compound & functional & remark & valence offset (film less substrate) [eV] & conduction offset (film less substrate) [eV] & observed \\
\hline
P42/mnm GeO2(110) on Pnma YF3(010) & r2SCAN+rVV10 with HSE06 band edges & - & 2.74 & -3.82 & - \\
GaAs(110) on AlP(110) & r2SCAN+rVV10 with HSE06 band edges & - & 1.20 & 0.244 & - \\
ZnAl$_2$O$_4$(110) on ZnGa$_2$O$_4$(110) & r2SCAN+rVV10 with HSE06 band edges & - & 0.130 & 1.75 & - \\
Fm-3m Cs2ZrCl6(111) on I-42m Cu2WS4(001), fit 2 & r2SCAN+rVV10 with HSE06 band edges & - & -1.50 & 1.12 & - \\
Bi$_2$Se$_3$O$_{10}$(100) on BiAlO$_3$(11$\bar{2}$0) & r2SCAN+rVV10 with HSE06 band edges & - & -1.29 & -0.274 & - \\
F-43m ZnTe(110) on F-43m CdSe(110) & r2SCAN+rVV10 with HSE06 band edges & - & 0.821 & 1.47 & the interface of CdSe with ZnTe (zincblende): valence band offset = 0.64 eV (ZnTe's edge is the higher); the interface of ZnTe with CdSe: conduction band offset = 1.35 eV (ZnTe's edge is the higher, film) \\
R-3m BaGeF6(11-20) on P42/mnm MgF2(100) & r2SCAN+rVV10 with HSE06 band edges & - & 0.261 & -0.815 & - \\
BaO(100) on Ca$_4$Al$_6$O$_{13}$(100) & r2SCAN+rVV10 with HSE06 band edges & - & 1.69 & -0.684 & - \\
MoSe$_2$(0001) on K$_3$Sb(0001) & r2SCAN+rVV10 with HSE06 band edges & - & -0.902 & -0.369 & - \\
Ag$_2$ZnSnS$_4$(103) on MgB$_9$N(01$\bar{1}$5) & r2SCAN+rVV10 with HSE06 band edges & - & 0.354 & -0.675 & - \\
ZnAl$_2$Te$_4$(001) on BaSnO$_3$(100), fit 2 & r2SCAN+rVV10 with HSE06 band edges & - & 2.39 & 2.00 & - \\
cubic ZnS(111)A on Er$_2$O$_2$Se(0001) & r2SCAN+rVV10 with HSE06 band edges & 4f levels left out & -0.595 & -0.165 & - \\
Cmc21 Rb2S3(010) on Fm-3m PrN(100) & r2SCAN+rVV10 with HSE06 band edges & 4f levels left out & -1.73 & 0.250 & - \\
CsAgO(110) on CaSe(100) & r2SCAN+rVV10 with HSE06 band edges & - & -0.394 & -0.507 & - \\
I-42d CuGaS2(103) on Pnnm FeP2(010) & r2SCAN+rVV10 with HSE06 band edges & - & 0.582 & 1.15 & - \\
R32 Ga7Te10(01-12) on F-43m CdS(110) & r2SCAN+rVV10 with HSE06 band edges & - & 1.39 & 0.765 & - \\
hexagonal MoS$_2$(0001) on Mg$_2$Sn(111) & r2SCAN+rVV10 with HSE06 band edges & - & -1.37 & 0.0381 & - \\
Fm-3m Ar(100) on P21/c La2Si2O7(011) & r2SCAN+rVV10 with HSE06 band edges & - & -5.60 & -2.14 & - \\
RuS$_2$(100) on tetragonal HfO$_2$(001) & r2SCAN+rVV10 with HSE06 band edges & - & 2.43 & -2.12 & - \\
Pnma BaBr2(100) on Ia-3 In2O3(100) & r2SCAN+rVV10 with HSE06 band edges & - & 0.154 & 2.74 & - \\
SrHfO$_3$(001) on KBr(110) & r2SCAN+rVV10 with HSE06 band edges & - & 0.245 & 0.471 & - \\
BiInO$_3$(110) on BaSnO$_3$(100) & r2SCAN+rVV10 with HSE06 band edges & - & 1.24 & 2.49 & - \\
Ba$_2$SnO$_4$(001) on TiO$_2$(100) (P4$_2$/mnm) & r2SCAN+rVV10 with HSE06 band edges & - & 1.97 & 3.01 & - \\
SnSe(010) (Cmcm) on NbBO$_4$(110) & r2SCAN+rVV10 with HSE06 band edges & - & 3.89 & 0.0774 & - \\